Computed values

At the r²SCAN level, K5 Na3 Nb5 O24 Ta3 [P1, triclinic] shows an optical dielectric constant calculated with r2SCAN of 4.83.